DFT results

Crystal	Space group	Case	Functional	Remark	Result
CdRh2O4	Fd-3m	-	DFT-r2SCAN	doubtful	mean electronic dielectric constant ε∞ 7.730; polarization-averaged long-wavelength refractive index 2.780
Sr2HfZrO6	I4/m, #87	+1.6% (001) biaxial strain	DFT-PBEsol	-	lattice strain Δd/d0 of the (001) planes -0.763 %
NaInBr4	P3m1	-	r2SCAN+D4	-	enthalpy of formation -1.09 eV/atom
In5P2As3	Imm2, #44	-	DFT-r2SCAN	-	average volume per atom 27.4 Å3/atom
In2AlPSb2	P3m1, #156	under an applied pressure of 2 GPa	B3PW91	-	calculated E_gap 0.28 eV
GeO	P4/nmm, #129	under an applied pressure of 1 GPa	rev-vdW-DF2	-	lowest Γ-point phonon frequency excluding acoustic modes (imaginary reported as negative) 115.1 cm^-1
kappa-Co3AlC	-	using the Co3ZnC cell parameters	DFT-PBE	-	Hill-averaged Poisson ratio 0.285; longitudinal acoustic velocity (polycrystalline average) 7.339 km/s; transverse wave speed cT in a polycrystalline solid 4.021 km/s; Debye characteristic temperature from elastic data 611.4 K
FeCoPt2	Cmmm, #65	-	DFT (LDA)	doubtful: it includes the strain energy of another functional's geometry	enthalpy of formation -0.07 eV/atom
TiMoN2	P-3m1	-	DFT-PBEsol	doubtful	mean Fermi velocity ⟨vF⟩ 3.520 10⁵ m/s
Sc2HfO5	Cmc2_1, #36	-	WC	-	average volume per atom 13.3 Å3/atom
white tin (Sn)	-	under an applied pressure of 1 GPa	DFT-PBE	-	DOS near EF (about ±0.2 eV) 0.455 states/eV per atom; mean Fermi velocity ⟨vF⟩ 13.11 10⁵ m/s; unscreened plasma energy averaged over polarisation directions 9.375 eV; in-plane Drude plasma frequency 9.637 eV; intraband plasma frequency ωp (E ∥ c) 8.827 eV; ⟨ρλ⟩ (orientational average) 8.161 10⁻¹⁶ Ω m²
In2Ga2AlP5	R3m	-	SCAN	-	mh* (harmonic average over directions) 0.245 m_0
Ca2ZrSnO6	Pmm2	-	rigid-ion Morse (force field)	-	B0 150 GPa
FeMoAs2	Pmn2_1, #31	-3% (100) biaxial strain	DFT-PBE	-	length of lattice vector a 3.460 Å; lattice parameter b 5.635 Å; length of lattice vector c 6.153 Å; calculated density 8.351 g/cm³; mean nearest-neighbor separation 2.446 Å; shortest Mo–neighbor distance in the first coordination shell 2.425 Å
alpha-Ti3AlC2	-	under uniaxial strain of +3% in the [0001] direction, other dimensions fixed	DFT-PBE	-	DOS near EF (about ±0.4 eV) 0.352 states/eV per atom; strain energy Es 8.993 meV atom⁻¹; σ_uniaxial (tensile > 0) 8.098 GPa
VMo2NbO8	Pmmm	at 3 GPa	DFT-r2SCAN	doubtful	longest V–X distance (X = first-shell neighbor) 1.967 Å; volumetric change -1.097 %